Computed values

## orthorhombic Cs2Pd2PtSe4 (cesium palladium platinum selenide) in Fmmm
rev-vdW-DF2 results
Cs2Pd3Se4–Cs2Pt3Se4 mixing energy (Fmmm endmembers as reference): -3.875 meV/atom